PbBi2Te4 [I-4m2], at 3 GPa | DFT (PBE) | change in cell volume -7.241 %
MoIrO6 [#123], under an applied pressure of 5 GPa | DFT (PBE) | change in cell volume -2.290 %
Pb2SnTi3O9 [#123], under an applied pressure of 2 GPa | DFT (PBE) | change in cell volume -1.123 %
ordered Mg0.5Cd0.5SnO3 [#146], under an applied pressure of 4 GPa | DFT (PBE) | change in cell volume -2.894 %
ordered Si3.5Ge0.5C3 [#160], under an applied pressure of 4 GPa | rev-vdW-DF2 | change in cell volume -2.774 %
Hf3Ta2Se8Te2 [#156], under an applied pressure of 1.5 GPa | r2SCAN+D3(BJ) | change in cell volume -4.006 %
Mo3ReS8 [#187], under an applied pressure of 6 GPa | PBE+D3(BJ) | change in cell volume -7.967 %
CaZrIr6Si4 [#191], under an applied pressure of 9 GPa | DFT (PBE) | change in cell volume -3.921 %
Ga3AlP4 [R3m], at 1.5 GPa | DFT (PBE) | change in cell volume -1.821 %
GeSi5 [#156], under an applied pressure of 2 GPa | DFT (PBEsol) | change in cell volume -2.100 %
Co7PtPd6 [#123], under an applied pressure of 16 GPa | DFT (PBEsol) | change in cell volume -6.198 %
MnVAsP [P3m1], at 1.5 GPa | DFT (PBEsol) | change in cell volume -1.087 %
α-GeTe, under an applied pressure of 4 GPa | DFT (PBE) | change in cell volume -8.768 %
TiMoRu3Co3 [#99], under an applied pressure of 4 GPa | DFT (r2SCAN) | change in cell volume -1.420 %
PbSnSb2 [#160], under an applied pressure of 3 GPa | PBE+D3(BJ) | change in cell volume -13.50 %
ordered HfS1.5Se0.5 [#156], under an applied pressure of 2 GPa | PBE+D3(BJ) | change in cell volume -4.618 %